HSE06 run on Na3Ag3Mn3Te5S (P3), far pair (remark: not the ground state) finished: minimum S–S separation = 8.905 Å
r2SCAN run on Al₂₈As₁₂In₇S₂Sb₂₁ (P1), intermediate defect pair finished: minimum S–S separation = 7.154 Å
HSE06 run on Hg₂SSe₅Te₂Zn₆ (P1), dopants far apart finished: minimum S–S separation = 7.205 Å
r2SCAN run on Si6Ge5S (Pm), middle pair finished: minimum S–S separation = 3.909 Å